Calculated properties

Task: estimate the DFT (r2SCAN) result for the bound C–vacancy pair, with the vacancy on the Mo site, in trimolybdenum silicide (Mo$_{3}$Si) [Pm-3n, No. 223] (C neighbors: 1 Si + 5 Mo, incl. vacancy formation energy, μ(C) = μ(diamond), μ(Mo) = μ(elemental Mo)) (remark: not checked against measurements).
Answer: E$_{sol}$ (no ZPE) 3.59 eV

Q: What does PBEsol on r²SCAN geometries give for W at the Hf position in hafnium carbide (HfC) [Fm-3m, No. 225] (remark: not checked against measurements)?
A: The W impurity formation energy, referenced to bulk W and bulk Hf is 1.74 eV.